Simulation summary

r2SCAN predicts that orthorhombic barium disilicide (-2% axial strain in the [010] direction) has a calculated E_gap of 1.05 eV. Experimentally, unstrained BaSi2 (orthorhombic BaSi2 type, Pnma) has a band gap of 1.3 eV (300 K, indirect).